{"formula": "hexagonal CaTbPd2P2", "sg": "No. 194", "xc": "r2SCAN", "mean atomic volume [Å^3/atom]": 19.4}
{"formula": "monoclinic ordered Zn7In0.5Ga1.5O10", "sg": "No. 11", "xc": "r2SCAN", "formation enthalpy [eV per atom]": -1.73}
{"formula": "triclinic Ca18Mg5PtO24", "sg": "No. 2", "case": "compare: mixture", "xc": "LDA", "V_LDA [Å^3/atom]": 12.19, "LDA formation energy [eV per atom]": -3.076}
{"formula": "trigonal GaAlSe2S", "sg": "No. 164", "xc": "r²SCAN+rVV10", "calculated density [g/cm³]": 4.31, "E_compound − E_competing phases [meV per atom]": 61, "atomization energy per atom [eV per atom]": 3.92}